Simulation summary

We ran PBEsol on a neutral Pt vacancy (site 2 of 3) in Pt2AgSe4 [No. 10] (28-atom cell) and found that its computed HOMO-LUMO energy gap ΔEHL is 0.000 eV.
When ZrMoSi [Pnma] is calculated with r2SCAN+SOC, the mean density of states in a window of roughly ±0.4 eV centred on EF is 0.434 states/eV per atom.
We ran BEEF-vdW on a neutral Te vacancy (site 1 of 3) in ordered PbSe0.25Te0.75 [No. 12] (48-atom cell, from the pure elements) (remark: doubtful: it includes the strain energy of another functional's geometry) and found that its defect formation enthalpy ΔHf is 2.00 eV.
When a neutral C interstitial in Ta5TiC5Si [No. 8] (36-atom cell, from the pure elements) is calculated with PBEsol, the defect formation enthalpy ΔHf is 1.39 eV.